Computed values

[r²SCAN] CaHf4S8 in R-3m, neutral Hf vacancy (V_Hf) (site 1 of 2), 26-atom cell (remark: doubtful): average DOS within approximately ±0.4 eV of the Fermi level = 0.327 states/eV per atom
[HISS] LiAgPbMnCl6 in R3: volume = 25.4 Å³/atom
[PBEsol] Hf2Te, (100)-cut slab, about 8 Å thick, with Ti for the outermost Hf: avg. NN distance rNN = 2.832 Å, thickness between the outermost atoms = 5.248 Å, nearest-neighbor distance between a substituted site and the rest of the film = 2.787 Å
[HISS] Au2AgZn(10-10) slab in R-3m, 8.4 Å film (remark: doubtful: the cells may differ in a second way, such as a distortion that only some of them made, so their differences needn't come from the stated change): WF = 4.57 eV
[r2SCAN+SOC] Ta2MnFe in Fm-3m, (110) surface, 4.3 Å film: WF = 4.56 eV
[HSE06] Nb3Rh in Pm-3n: average DOS within approximately ±0.4 eV of the Fermi level = 0.557 states/eV per atom
[PBEsol+DMFT] HfFe2Ge(110) slab in Fm-3m, 12.5 Å film: calculated band gap = 0.00 eV
[PBEsol] BaNiGe(100) slab in Pnma, 5.9 Å film: average DOS within approximately ±0.2 eV of the Fermi level = 0.681 states/eV per atom
[r²SCAN] Nb2RuSi2 in C2/m, neutral Si vacancy (V_Si), 30-atom cell: average displacement of first-nearest-neighbor atoms away from the defect site = -0.073 Å, greatest distance moved by any host atom = 0.226 Å
[GAM] K2NaCrH6 in Fm-3m: max. atomic spin moment ms = 3.134 Bohr magnetons
[PBEsol] ordered Hg0.2Mg0.7Zn0.1Se0.2Te0.8 in Cm: mean interatomic distance between zinc and its 4 nearest neighbouring atoms = 2.620 Å, mean interatomic distance between magnesium and its 4 nearest neighbouring atoms = 2.744 Å
[r2SCAN+D3(BJ)] Sc2S3(001) slab in Fddd, 10.9 Å film: E_surf = 0.77 J/m^2
[HSE06] NiSb2O6 in P42/mnm: volume = 11.1 Å³/atom
[HSE06+D3(BJ)] As2Te5 in C2/m, neutral As vacancy (V_As), 35-atom cell: average DOS within approximately ±0.4 eV of the Fermi level = 0.269 states/eV per atom
[HSEsol] Fe2Hf3Si4(010) slab in C2/m, 7.8 Å film: WF = 4.42 eV
[r²SCAN] ordered AlAs0.4P0.4Sb0.2 in Imm2: enthalpy of formation = -0.57 eV atom⁻¹
[r²SCAN] BaPtBi3 in P1: average DOS within approximately ±0.4 eV of the Fermi level = 0.466 states/eV per atom
[MACE-MPA-0 (machine-learned potential)] AgGaSn2 in P4/mmm: Voigt–Reuss–Hill shear modulus = 10.29 GPa, polycrystalline Young's modulus (Hill) = 28.93 GPa, elastic tensor component C11 = 67.90 GPa, elastic tensor component C12 = 44.59 GPa, elastic tensor component C13 = 45.49 GPa, elastic tensor component C33 = 55.04 GPa
[r2SCAN+SOC] CsIF6(11-20) slab in R-3, 12.2 Å film: E_vac − E_CBM = 3.71 eV
[r2SCAN+rVV10] RbLi2YCl6 in R-3 (remark: doubtful): CBM effective mass = 2.14 m₀
[PBEsol] A15 V3Ir, Ir-site Ni (Ni_Ir), 1 in 8: average DOS within approximately ±0.4 eV of the Fermi level = 0.876 states/eV per atom
[HSE06] Ta2Ge in Pnma: average DOS within approximately ±0.4 eV of the Fermi level = 0.304 states/eV per atom
[DD-RSH-CAM] Sc2HfSiO7 in Cm, neutral Hf vacancy, 44-atom cell (remark: doubtful): calculated max. energy gap near EF = 4.997 eV
[r²SCAN] ordered Hf0.5Ti0.5MoWO9 in I4mm (remark: doubtful: two programs disagree under PBEsol): average DOS within approximately ±0.4 eV of the Fermi level = 0.197 states/eV per atom
[HSE12s] MoPd6Al in P4/mmm: average DOS within approximately ±0.4 eV of the Fermi level = 0.302 states/eV per atom, spin polarization around the Fermi energy = 40.52 %, max. atomic spin moment ms = 1.666 Bohr magnetons
[PBEsol] CaLaPd5As2 in P4/mmm, neutral Ca vacancy, 36-atom cell, from the pure elements: formation enthalpy = 3.63 eV
[r²SCAN] CaYNi2As2 in P-3m1, Ca-site Zr (Zr_Ca), 1 in 4: a-axis lattice constant = 4.013 Å, c = 7.772 Å, average bond length at the dopant site (12 nearest neighbors) = 2.996 Å, ΔV_atom/V_atom = -3.371 %
[r²SCAN] Fe10Ga5Sn in Immm (remark: doubtful: it includes the strain energy of another functional's geometry): alloy formation enthalpy from the Cmmm parent compounds Fe5Ga3 and Fe5Sn3 = 18.12 meV/atom
[PBEsol] ordered Hg0.5Zn0.5Se in I-42d: enthalpy of formation = -0.43 eV atom⁻¹
[HSE06] SrAu2P(100) slab in I-4m2, 8.7 Å film (remark: doubtful: it includes the strain energy of another functional's geometry): E_surf = 0.74 J/m^2
[HSE03] ordered In0.8Al0.2P0.8As0.2(100) slab in I-4m2, 4.1 Å film: calculated minimum direct energy gap = 2.139 eV
[HSE12] alpha-Gd2S3: max. atomic spin moment ms = 7.022 Bohr magnetons